IrSn₂Pb₂ (#30)
functional: r²SCAN
average bond length from Pb to its 2 closest atoms: 2.908 Å